With PBEsol+SOC, we obtain for cubic Laves phase YbCo2 (under biaxial strain of +3% in the (001) plane) (remark: 4f moments left out) a magnetic moment of 0.83 Bohr magnetons per atom. Calculations on CMn2 (P-3m1, trigonal) with r2SCAN+SOC yield a magnetic moment of 1.70 Bohr magnetons per atom. With PBEsol, we obtain for Ba2CuNiO4 (C2/m, monoclinic) (under biaxial strain of -2% in the (001) plane) a magnetic moment of 0.12 Bohr magnetons per atom. With HSE06, we obtain for MgTiCu2 (P4/mmm) a magnetic moment of 0.23 Bohr magnetons per atom.